Simulation summary

DFT (PBEsol) run on Au2AgSn2 (P3m1) finished: formation energy from the elements = -0.08 eV atom⁻¹
rev-vdW-DF2 run on SnGe3Se2S2 (Pm) finished: formation energy from the elements = -0.37 eV atom⁻¹
PBE+U run on Cd4CoO5 (C2/m) finished: formation energy from the elements = -1.31 eV atom⁻¹
PET-OMat-S (machine-learned potential) run on W3MoS4Te4 (Pm) (remark: doubtful: it includes the strain energy of another functional's geometry) finished: formation energy from the elements = -0.34 eV atom⁻¹
PBE+D3 run on InGaSSe (R3m) finished: formation energy from the elements = -0.63 eV atom⁻¹
DFT-LDA run on Zn5S2Se2Te (I-4m2) (remark: doubtful: it includes the strain energy of another functional's geometry) finished: formation energy from the elements = -0.64 eV atom⁻¹
vdW-DF-cx run on Al2Ga2SbAs3 (Pm) (remark: doubtful: it includes the strain energy of another functional's geometry) finished: formation energy from the elements = -0.33 eV atom⁻¹
DFT (PBE) run on Ga7As6Sb (R3m) (remark: doubtful: it includes the strain energy of another functional's geometry) finished: formation energy from the elements = -0.29 eV atom⁻¹